{"formula": "trigonal HfNbSn2S8", "sg": "P3m1", "xc": "r2SCAN+D3(BJ)", "density of states within about 0.4 eV of the Fermi level [states/eV per atom]": 0.189}
{"formula": "tetragonal CoAgCu5", "sg": "I4mm", "xc": "DFT (PBEsol)", "density of states within about 0.4 eV of the Fermi level [states/eV per atom]": 0.563, "spin polarisation near the Fermi level [%]": -49.61, "largest spin moment on one atom [μB]": 1.624}
{"formula": "rhombohedral Ti3VCN3", "sg": "R3m", "case": "substitutional O on the N site (O_N) (site 2 of 3), substituted fraction x = 1/12", "xc": "DFT (r2SCAN)", "density of states within about 0.4 eV of the Fermi level [states/eV per atom]": 0.390}
{"formula": "trigonal Ba3Fe2BiO9", "sg": "P-3m1", "case": "neutral antisite Bi on the Fe sublattice (Bi_Fe), cell size N_atoms = 30", "xc": "DFT (PBEsol)", "density of states within about 0.4 eV of the Fermi level [states/eV per atom]": 0.271, "spin polarisation near the Fermi level [%]": -54.42, "net spin moment of the cell [μB]": 9.822, "largest spin moment on one atom [μB]": 2.740}
{"formula": "tetragonal ScMnGe", "sg": "P4/nmm", "case": "substitutional Fe on the Mn site (Fe_Mn), substituted fraction x = 1/8", "xc": "DFT (PBEsol)", "density of states within about 0.4 eV of the Fermi level [states/eV per atom]": 0.771, "spin polarisation near the Fermi level [%]": -13.19, "net spin moment of the cell [μB]": 16.33, "largest spin moment on one atom [μB]": 2.156}
{"formula": "tetragonal Sr2ZnGa3Al4", "sg": "P-4m2", "case": "substitutional Au on the Ga site (Au_Ga) (4-fold site), substituted fraction x = 1/12", "xc": "hybrid DFT (HSE06)", "density of states within about 0.4 eV of the Fermi level [states/eV per atom]": 0.213}
{"formula": "tetragonal ScPd5In2", "sg": "I4/mmm", "case": "neutral In vacancy (V_In), cell size N_atoms = 32", "xc": "DFT (r2SCAN)", "density of states within about 0.4 eV of the Fermi level [states/eV per atom]": 0.368}
{"formula": "monoclinic ordered Sn0.1875Ge0.4375Si0.375", "sg": "Cm", "case": "neutral Sn vacancy (V_Sn) (site 2 of 3), cell size N_atoms = 32", "xc": "r2SCAN+SOC", "density of states within about 0.4 eV of the Fermi level [states/eV per atom]": 0.161}
{"formula": "Hf3Zr3CN5", "sg": "Pmm2", "xc": "AM05", "density of states within about 0.4 eV of the Fermi level [states/eV per atom]": 0.267}
{"formula": "trigonal HfMoSi", "sg": "P31m", "xc": "hybrid DFT (HSE06)", "density of states within about 0.4 eV of the Fermi level [states/eV per atom]": 0.659}
{"formula": "tetragonal TaRh2Al", "sg": "I4/mmm", "case": "neutral Al vacancy (V_Al), cell size N_atoms = 32", "xc": "TASK", "density of states within about 0.4 eV of the Fermi level [states/eV per atom]": 0.339}
{"formula": "tetragonal MgScIrPt", "sg": "P4mm", "case": "neutral Ir vacancy (V_Ir), cell size N_atoms = 32", "xc": "hybrid DFT (HSE06)", "density of states within about 0.4 eV of the Fermi level [states/eV per atom]": 0.235}